Calculated properties

formula & space group & method & distance to the next valence band [eV] \\
\hline
MgSb$_{2}$F$_{8}$ & No. 12 & r2SCAN+rVV10 & 0.09 \\
MgNbOsGa & No. 216 & r²SCAN & 0.00 \\
C$_{14}$H$_{12}$N$_{2}$S$_{4}$ & No. 14 & r2SCAN+rVV10 & 0.00 \\
NaGaCl$_{3}$ & No. 14 & r2SCAN+rVV10 & 0.03 \\
Mg$_{3}$(PO$_{4}$)$_{2}$-III & - & r²SCAN & 0.00 \\
YSi3N5 & P212121 & r²SCAN & 0.00 \\
PbCd$_{2}$O$_{4}$ & No. 55 & r²SCAN & 0.00 \\
RbTl2IF2 & P21/m & r2SCAN+rVV10 & 0.23 \\
LiTi(CO$_{3}$)(PO$_{4}$) & No. 4 & r²SCAN & 0.00 \\
BaNb$_{2}$O$_{3}$(AsO$_{4}$)$_{2}$ & No. 166 & r²SCAN & 0.00 \\
LiHgRhF$_{6}$ & No. 163 & r²SCAN & 0.00 \\
K$_{2}$TiHF$_{7}$ & No. 11 & r²SCAN & 0.00 \\
Rb3CoO4 & Imm2 & r2SCAN+U & 0.14 \\
RbLiPbF$_{6}$ & No. 163 & r²SCAN & 0.00 \\
Ti$_{3}$O$_{5}$(SeO$_{3}$) & No. 1 & r²SCAN & 0.23 \\
Mg$_{2}$HfSnO$_{6}$ & No. 146 & r²SCAN & 0.00 \\